a 6-atom Au cluster on bare TiN(100), unreacted with the surface
functional: r2SCAN+rVV10
remark: this method missed its lab check; a larger cell may hold a lower, longer shape
energy of the heaped or upright form less the flat-lying form: 0.74 eV